DFT results

With ωB97M(2)//PBE0-D3(BJ), we obtain for the gas-phase reaction GaMe2F → GaMe2 + F (remark: not checked against measurements) a DH_298 (bond dissociation enthalpy) of 567.3 kJ/mol.
Calculations on C (Fd-3m) (constant hydrostatic P = 8 GPa, tension ∥ [100], other σ_ij relaxed, σ and ε referenced to the state under P alone) with DFT (r2SCAN) yield a tensile stress (true) at 45% extension of 223.0 GPa.
With DFT (r2SCAN), we obtain for a nitrogen-on-oxygen substitution neighboring a scandium vacancy in cubic Sc2O3 (charge +2, C1 symmetry, local vibrational mode: the 3rd highest of 3) (remark: its lab check passed, but had no case like this) a Δω_harm (¹⁴N → ¹⁵N at the defect N) of -4.9 1/cm.
Calculations on CF3 neutral loss (W(CF3)F5⁻ → WF5⁻, gas phase) with ωB97M-V//ωB97X-D3(BJ) (remark: not checked against measurements) yield a ΔE of dissociation at 0 K of 3.19 eV.
Calculations on the reaction [C4H10O3P]* + Ru(tmm)(CO)3 → [C4H10O3P]Ru(tmm)(CO)2* + CO (Ru(tmm)(CO)3 = tricarbonyl(trimethylenemethane)ruthenium) at a full inhibitor layer of butylphosphonic acid (bound by BuPO3H2 → PC4H10O3* + ½ H2; 5.6 per nm²) on bare TiN(100) (1.78 nm² cell, gas at 10 Pa) with transition-state theory on rev-vdW-DF2//r2SCAN+rVV10 (remark: not checked against measurements; from a constrained structure, not a true saddle; its electronic state is in doubt; with estimated vibrations) yield an activation energy for reaction out of the adsorbed state from the Arrhenius equation at 250 °C of 9.39 eV and a log10 of the first-order rate constant for reaction of the adsorbed species, in s⁻¹, at 250 °C of -79.1.
Calculations on gaseous B(vinyl) (name: vinylboron) with ωB97M-V//ωB97X-D3(BJ) yield a B 2s character of the vertically ionized orbital of 44 %, a B 2p character of the vertically ionized orbital of 38 %, a C 2p character of the vertically ionized orbital of 7 %, a portion of the vertically ionised orbital falling outside the shells occupied in the free atoms of 5 % and a √⟨r²⟩ of the orbital emptied upon vertical ionization of 1.4 Å.
With RPBE on rescaled r2SCAN geometries, we obtain for the complex of two copper atoms replacing two aluminum atoms in Al (Fm-3m) (108-site supercell, pair separation 2.89 Å, lattice-site separation 2.82 Å, 4 common host neighbors) (remark: the same calculation in r2SCAN missed its lab check on indium's pairs in Cu and Ag; takes r2SCAN's k-mesh correction, which is too large for this functional; may not be converged with the k-mesh) a pair binding energy (positive when binding is favorable) of 0.067 eV.
Calculations on Sc_W in free-standing monolayer 2H-WS2 with dielectric-dependent range-separated hybrid r2SCAN (remark: such values missed their lab check) yield a (1-/2-) charge transition level above the VBM of 2.41 eV, a (1-/2-) charge transition level below the CBM of 0.52 eV and a (-1/-2) charge transition level relative to the vacuum level of -4.02 eV.